Calculated properties

Formula & Symmetry & Case & Functional & Remark & Result \\
\hline
Fe$_{6}$Ru & No. 12 & - & GGA-PBEsol & - & density of electronic states g(E) within roughly 0.2 eV on either side of the Fermi level 0.992 states/eV per atom; near-E$_{F}$ spin polarization 24.55 %; largest on-site spin moment 2.300 μB \\
NbFeO$_{4}$ & No. 65 & -1% isotropic strain within the (001) plane & GGA-PBEsol & not the ground state; doubtful & density of electronic states g(E) within roughly 0.2 eV on either side of the Fermi level 0.167 states/eV per atom; near-E$_{F}$ spin polarization -29.92 % \\
ZrSnSe4 & P-3m1 & - & rVV10 & - & atomic volume 26.6 Å3/atom \\
TiOsP & P-62m & -3% biaxial strain in the (10-10) plane & PET-OMat-S (machine-learned potential) & - & strain energy E$_{s}$ 34.67 meV/atom; mean in-plane stress (negative in compression) -13.72 GPa \\